PdAu₅In₂ in Pbam, neutral vacancy on the gold sublattice (site 3 of 3), 32-atom host supercell, chemical potentials taken from the elemental phases / DFT (PBEsol) / formation energy 0.4 eV
Ir2MnTe6 in C2/m, (010) surface, 5.9 Å film / DFT (PBEsol) / magnetic moment 0.3 μB per atom
PrSn2 in Cmmm / r2SCAN meta-GGA / magnetic moment 0.8 μB per atom
VIr3 in P63/mmc, (10-10) surface, 9.4 Å film / vdW-DF-cx / calculated band gap 0.0 eV
Mg₃Y₃IrCuZn in P3 / HSE06 hybrid DFT / density of states within about 0.4 eV of the Fermi level 0.668 states/eV per atom
NaBa3Ru2O9 in P63/mmc, Sb substituting for Ru, 1 in 4 / r2SCAN meta-GGA (remark: not the ground state; doubtful) / net spin moment of the cell 7 μB
Y₆ZnSe₅ (010) surface in C2/m, 12.1 Å thin film / r2SCAN meta-GGA / mean distance to the nearest neighbour 2.809 Å / distance between the film's outermost nuclei 10.40 Å / shortest distance between two atoms 2.683 Å
HfZr₃VN₅ in I4mm, neutral vacancy on the nitrogen sublattice (next to 4 V and 2 Zr), 50-atom simulation cell / HSE06 hybrid DFT (remark: not the ground state) / net spin moment of the cell 11.6 μB / largest spin moment on one atom 2.120 μB
Sc2Fe4SiGeC2 in Amm2 / BLYP / calculated band gap 0.0 eV
TaWAs₂ in Amm2 / HSE06 hybrid DFT / calculated band gap 0.0 eV
InNbO₄ in C2/m, lead substitutional on indium, substituted fraction x = 1/6 / DD-r2SCANH (remark: doubtful) / calculated widest gap near the Fermi level 2.071 eV
BiIn₃S₆ (010) surface in P2₁/m, 3.9 Å thin film / DFT-LDA (remark: doubtful: it includes the strain energy of another functional's geometry) / surface energy 0.4 J/m²